| Crystal | System | Method | Remark | Directionally averaged bare plasma frequency [eV] | ωp ∥ c [eV] |
|---|---|---|---|---|---|
| D022 NbGa3 | +1.6% uniaxial strain along [001] | PBEsol | doubtful | 2.308 | 2.460 |